Calculations on the reaction [CHO2]* + Hf(NMe2)4 → NMe2* + [CHO2]Hf(NMe2)3* (Hf(NMe2)4 = tetrakis(dimethylamido)hafnium) at a full inhibitor layer of HCOOH (bound by HCOOH → CHO2* + ½ H2; 7.4 per nm²), less one molecule per cell, on clean W(110) (1.48 nm² surface unit cell) with r2SCAN+rVV10 (remark: not checked against measurements; an unconfirmed saddle) yield a transition-state level, with the zero of energy at the separated reactants of 0.91 eV and an energy barrier with respect to the adsorbed state of 1.86 eV.